First-principles data

Compound & Space group & Case & Functional & Minimum Si-C bond distance at the defect site [Å] \\
\hline
4H-SiC & P63mc & Si on C's site next to vanadium (V, which isn't a vacancy) on Si's site, 4H polytype, charge +2, Cs symmetry & PBEsol at r²SCAN's lattice & 1.772 \\